Calculated properties

At the hybrid DFT (HSE06) level, the neutral V_Ba defect in InAg2BaSe4 (I-42m) (32 atoms per supercell) (remark: doubtful: the average over energy may be far from the value at the Fermi level itself, and can even change the other way) shows an electronic density of states near the Fermi level (within about 0.4 eV) of 0.251 states/eV per atom.